First-principles data

WNb₃Si₂C₆ in P3m1, point defect Al_Si (site 1 of 2), 1 out of 6; HSE06; DOS near EF (about ±0.4 eV): 0.302 states/eV per atom
Al₄MoTi in I4̄m2, point defect V_Mo×, 48-atom supercell, referenced to the pure elements; SG4 (remark: doubtful: it includes the strain energy of another functional's geometry); defect formation enthalpy ΔHf: 0.48 eV
Al₃AgSc₃Ge₂ in P31m, point defect Sc_Al×, 27-site supercell; LDA; DOS near EF (about ±0.4 eV): 0.593 states/eV per atom
ZrHfN in P3m1; OFR2; DOS near EF (about ±0.2 eV): 0.873 states/eV per atom; mean Fermi velocity ⟨vF⟩: 2.779 10⁵ m/s
CuFe₂TiZr₂ in I4/mmm; r²SCAN; reflectivity at 589 nm: 52.75 %; n(589 nm): 3.569; optical constant k at λ = 589 nm: 3.056; n(193 nm): 0.971; optical constant k at λ = 193 nm: 2.549
PtNbGe (010) in Pnma, slab thickness = 9.8 Å; r2SCAN+SOC; WF: 4.58 eV
AlTi (010) in Pmma, slab thickness = 9.7 Å; GGA-PBEsol; surface energy γ: 1.72 J/m2
Al4B2As3Sb3 in Cm, Bi substituting for Sb (site 2 of 3), 1 in 9; GGA-PBEsol (remark: doubtful: it relaxed to a cell whose proportions differ from the given one's by over 8%); substitutional energy: 0.71 eV